Calculated properties

RuPt₅ (space group P4/mmm), (101) surface, 8.0 Å film by rev-vdW-DF2 => work function φ 5.61 eV
PbCdSn₂Te₂Se₂ (space group Pmmm) by PET-OMat-S (machine-learned potential) (remark: doubtful: the cell and its end members may not have kept one structure) => PbCdSn₂Se₄–PbCdSn₂Te₄ mixing energy (Pmmm endmembers as reference) 36.23 meV/atom
La₂Ir₂Ni (space group Immm), (100) surface, 8.5 Å film by MS0 => work function φ 2.58 eV
Hf₂Rh₆C (space group Fm3̄m), neutral C vacancy (V_C), 36-atom cell by mBEEF => N(E) within ~0.4 eV of EF 0.569 states/eV per atom